* 4H-carborundum, Zn replacing Si (ZnSi), 4H polytype, Si(h) site, q = -2, no phonon-carrier scattering, defect concentration 1×10²⁰ cm⁻³, directionally averaged: r2SCAN + T-matrix and Boltzmann transport (remark: this method missed its lab check on dopants that give free carriers; the defect's scattering is probably a little low) relative reduction in κph (300 K) 53 %, defect contribution to the thermal resistivity at 300 K 2.6 m K/kW